Simulation summary

Within HSE06 hybrid DFT, GaHg₃Sr (space group I4mm) (-0.75% uniaxial strain along [100]) is found to have a cell volume per atom of 26 Å3/atom.